At the rev-vdW-DF2 level, the CoCl2 adsorbate on the Si termination of CoSi2(111) with an existing CH3 adlayer (5.4 CH3 nm⁻²) (A = 1.12 nm²) (remark: the surface itself rearranges; the layer rearranges into a lower form than its reference) shows a q_ads (Bader) of -1.29 e, an adsorption-induced work function change of 0.31 eV and a highest harmonic vibrational frequency of the adsorbate of 275 1/cm.